4H-SiC (P63mc), Cr on C's site, 4H polytype, quasi-cubic (k) C site, charge +1, 3 unpaired electrons, Cr relaxed off the site, like an interstitial beside a vacancy, no free-carrier scattering, 1e20 defects/cm³; PBEsol (partly with r²SCAN force constants) + T-matrix and Boltzmann transport (remark: the same calculation in r2SCAN missed its lab check on dopants that give free carriers; the defect's scattering is probably a little low; leaves out scattering by the defect's spin or reorientation; from a small supercell, whose images affect the defect strongly); phonon thermal conductivity normal to the c-axis at 300 K 135 W/(m·K); κph(300 K) along c 129 W/(m·K)